First-principles data

compound; space group; theory; result
Ba2Pd4SbAs3; P-4m2; DFT (r2SCAN); "lightness (L*) 71; CIE 1976 a* coordinate 11; CIELAB b* 26; CIELAB chroma C* 28"
LaMnS3; Pnma; DFT (r2SCAN); "average Bader volume of La 19.9 Å^3; average Bader volume of Mn 10.3 Å^3; average Bader volume of S 23.8 Å^3"
Y(SeO3)F; P2_1/m; GW (G0W0 from r²SCAN); calculated electronic band gap 7.02 eV
Mg3Au4Al; P4/mmm; DFT (r2SCAN); "volume-specific absorption cross-section σ_abs/V of a small sphere in H₂O (400–700 nm) 7.3 μm²/μm³; volume-specific absorption cross-section σ_abs/V of a small sphere in H₂O (700–1350 nm) 2.4 μm²/μm³"
CaAlGe; P6_3/mmc; DFT (r2SCAN); "Drude plasma energy ħΩ_p 2.42 eV; √⟨v_F²⟩ 5.19 ×10⁵ m/s; ρλ 48.0 ×10⁻¹⁶ Ω m²; lowest Drude plasma frequency 2.22 eV; ħω_p (max) 2.51 eV; figure of merit ρλ along the optimal transport axis 41.7 ×10⁻¹⁶ Ω m²"
Tl2US4; Pbam; r²SCAN shifted to the HSE06 gap+SOC; "RI (long-wavelength limit) 2.93; electronic dielectric constant 8.57; refractive index at 589 nm 3.28; Δn(λ → ∞) 0.132; birefringence Δn at 589 nm 0.375; direct absorption edge (α = 1 μm⁻¹) 1.31 eV"
Ti2RuPt; Cmcm; DFT (r2SCAN); "interband ε_2 at 0.5 eV 29; interband ε_2 at 0.75 eV 31; interband ε_2 at 1 eV 36; interband ε_2 at 1.25 eV 42; interband ε_2 at 1.5 eV 36; interband ε_2 at 2 eV 24"
CsNa2CeI6; R3; hybrid DFT (HSE06); largest unsigned sphere-projected magnetic moment among cerium sites 1.01 Bohr magnetons